the reaction Ni(dmap)2* → Ni(dmap)* + dmap* on Ni/Si-terminated NiSi(111) precovered with 2.6 N(CH3)2 per nm², 1.54 nm² cell, dmap: 1-dimethylamino-2-propoxide / rev-vdW-DF2 (remark: the layer rearranges into a higher form than its reference, and a lower one may exist) / Ni-O distance in the transition state (breaking bond) 2.69 Å / magnitude of the transition state's imaginary frequency (rigid slab) 73 cm-1 / net Bader charge on the adsorbate in the transition state -1.74 e / zero-point correction to the forward barrier -0.01 eV